a-InGaZnO4 (cooling rate 270 K/ps), In atom (bonded to 6 O; 3.76 Å from the defect) (the lower in coupling of 2 such) at an O vacancy holding one H (charge +1; as H on metal; the missing O was bonded to 1 In and 3 Zn; nearest metals Zn at 1.9 Å, Zn at 2.3 Å, In at 2.6 Å, Zn at 2.9 Å and Ga at 3.2 Å) by HSE06 on r²SCAN geometries (remark: such values missed their lab check, which had only other elements; a learned potential made the glass; includes a lasting rearrangement of the glass; the sign means little, as η is near 1) -> indium-115 quadrupolar coupling C_Q -215 MHz